Calculated properties

crystal	system	theory	remark	ΔE_f per adsorbate at 15.5 nm^-2 vs. Al(s), mean [eV]
an adlayer of atomic Al on Al/Sc-terminated Al3Sc(111)	1.16 nm² cell	r2SCAN+rVV10//rev-vdW-DF2	not checked against measurements; at best metastable in rev-vdW-DF2; lies above a mixture of thinner and denser layers in rev-vdW-DF2	0.02